At the RPBE level, diffusion of the pair of substitutional As and a vacancy on Si sites along the (114)[1-10] symmetric tilt grain boundary in C11b WSi2 (remark: not checked against measurements) shows a segregation energy referenced to the identical defect in bulk WSi2 (negative values favor segregation) of -2.00 eV. According to RPBE, diffusion of the interstitial B along the coincidence interface of tetragonal WSi2(110) with Ti-terminated TiN(111) (matched at 4:9 surface cells, rotated by 0.2°, TiN strained by 1.2% and 0.4%) (remark: the same calculation in r2SCAN missed its lab check; an idealized interface) has a segregation energy referenced to the identical defect in bulk WSi2 (negative values favor segregation) of -2.12 eV.